{"compound": "BaCuGa", "space_group": "No. 198", "method": "r²SCAN", "shear modulus [GPa]": 20, "Young's modulus [GPa]": 51}
{"compound": "Ni₃O₄", "space_group": "No. 65", "method": "r²SCAN", "shear modulus [GPa]": 86, "Young's modulus [GPa]": 220}
{"compound": "PbCdI₄", "space_group": "No. 62", "method": "r2SCAN+rVV10", "shear modulus [GPa]": 4, "Young's modulus [GPa]": 11}
{"compound": "Cu₄As₇TeO₂₄", "space_group": "No. 5", "method": "r²SCAN", "shear modulus [GPa]": 43, "Young's modulus [GPa]": 117}
{"compound": "La4Ti3O12", "space_group": "P-3", "method": "r²SCAN", "shear modulus [GPa]": 65, "Young's modulus [GPa]": 169}
{"compound": "Ti₃TaOs₅Ge", "space_group": "No. 11", "method": "r²SCAN", "shear modulus [GPa]": 143, "Young's modulus [GPa]": 366}
{"compound": "YMg₃N₃", "space_group": "No. 162", "method": "r²SCAN", "shear modulus [GPa]": 84, "Young's modulus [GPa]": 205}
{"compound": "Y5Ru3", "space_group": "P63/mcm", "method": "r²SCAN", "shear modulus [GPa]": 37, "Young's modulus [GPa]": 96}
{"compound": "Ca₃Al₂Ge₃O₁₂ garnet", "method": "r²SCAN", "shear modulus [GPa]": 94, "Young's modulus [GPa]": 234}
{"compound": "Zr₃Nb₂MnGe₃", "space_group": "No. 71", "method": "r²SCAN", "shear modulus [GPa]": 74, "Young's modulus [GPa]": 187}
{"compound": "ScNiB4", "space_group": "Pbam", "method": "r²SCAN", "shear modulus [GPa]": 156, "Young's modulus [GPa]": 378}
{"compound": "CaGdPt2", "space_group": "P4/mmm", "method": "r²SCAN", "shear modulus [GPa]": 36, "Young's modulus [GPa]": 95}
{"compound": "ZnBeAlPN₄", "space_group": "No. 7", "method": "r²SCAN", "shear modulus [GPa]": 140, "Young's modulus [GPa]": 344}
{"compound": "Rb₆MnW₂O₁₂", "space_group": "No. 12", "method": "r2SCAN+U", "shear modulus [GPa]": 10, "Young's modulus [GPa]": 27}
{"compound": "Ti₉Ta₇N₂₄", "space_group": "No. 148", "method": "r²SCAN", "shear modulus [GPa]": 123, "Young's modulus [GPa]": 318}
{"compound": "HfSnSe₄", "space_group": "No. 26", "method": "r2SCAN+rVV10", "shear modulus [GPa]": 18, "Young's modulus [GPa]": 45}
{"compound": "SnGe₈As", "space_group": "No. 166", "method": "r2SCAN+rVV10", "shear modulus [GPa]": 43, "Young's modulus [GPa]": 105}
{"compound": "Au2Nb4N3", "space_group": "R-3m", "method": "r²SCAN", "shear modulus [GPa]": 102, "Young's modulus [GPa]": 268}
{"compound": "Li₂Ta₅Ru₃Ir₃Al₂Sn₃", "space_group": "No. 5", "method": "r²SCAN", "shear modulus [GPa]": 98, "Young's modulus [GPa]": 252}
{"compound": "Ca₄Pd₄GeSb", "space_group": "No. 12", "method": "r²SCAN", "shear modulus [GPa]": 31, "Young's modulus [GPa]": 81}
{"compound": "Ni₂GaAl", "space_group": "No. 225", "method": "r²SCAN", "shear modulus [GPa]": 67, "Young's modulus [GPa]": 178}
{"compound": "MgNiGa₂", "space_group": "No. 63", "method": "r2SCAN+rVV10", "shear modulus [GPa]": 45, "Young's modulus [GPa]": 118}
{"compound": "Ti₂AuC", "space_group": "No. 129", "method": "r²SCAN", "shear modulus [GPa]": 82, "Young's modulus [GPa]": 213}
{"compound": "Sr₂Cu(AsO₄)₂", "space_group": "No. 12", "method": "PBEsol", "shear modulus [GPa]": 17, "Young's modulus [GPa]": 45}
{"compound": "epsilon1-Cu3Ge", "space_group": "Pmmn", "method": "r²SCAN", "shear modulus [GPa]": 52, "Young's modulus [GPa]": 139}
{"compound": "Mg₃Pt", "space_group": "No. 185", "method": "r²SCAN", "shear modulus [GPa]": 29, "Young's modulus [GPa]": 77}
{"compound": "V₄Ni₁₂Cu₃Ga", "space_group": "No. 11", "method": "r²SCAN", "shear modulus [GPa]": 89, "Young's modulus [GPa]": 234}
{"compound": "PtReN₂", "space_group": "No. 187", "method": "r²SCAN", "shear modulus [GPa]": 171, "Young's modulus [GPa]": 437}
{"compound": "Ba₂PCl", "space_group": "No. 166", "method": "r2SCAN+rVV10", "shear modulus [GPa]": 18, "Young's modulus [GPa]": 46}
{"compound": "scandium orthoaluminate", "space_group": "No. 194", "method": "r²SCAN", "shear modulus [GPa]": 110, "Young's modulus [GPa]": 281, "experiment": "ScAlO3 (perovskite, Pnma): shear modulus = 140 GPa (isotropic aggregate)"}
{"compound": "CmHf₆N₉", "space_group": "No. 148", "method": "r²SCAN", "shear modulus [GPa]": 89, "Young's modulus [GPa]": 226}
{"compound": "NaLa₂Pt₃As₃", "space_group": "No. 167", "method": "r²SCAN", "shear modulus [GPa]": 34, "Young's modulus [GPa]": 91}